Simulation summary

At the optB88-vdW level, La2Au4Zn2GaSn [C222] shows an atomic volume of 22.4 Å³/atom.
At the DFT (PBEsol) level, ZrNbMoN3 [P6322] shows an atomic volume of 10.8 Å³/atom.
According to DFT (r2SCAN), Al3PSb2 [I-4m2] has an atomic volume of 26.2 Å³/atom.
According to hybrid DFT (HSE06), Sr₂RuGa [R3m, rhombohedral] has an atomic volume of 33.0 Å³/atom.
According to DFT (r2SCAN), W5MoAl2 [P-4m2] has an atomic volume of 15.3 Å³/atom.
At the GFN1-xTB (tight binding) level, In8P4As3Sb [P3m1] shows an atomic volume of 27.9 Å³/atom.
According to DFT (LDA), monoclinic aluminum orthoniobate has an atomic volume of 11.5 Å³/atom.
At the DFT (PBEsol) level, Al₂ZrO₅ [Cmcm, orthorhombic] (+0.5% biaxial strain in the (001) plane) shows an atomic volume of 11.2 Å³/atom.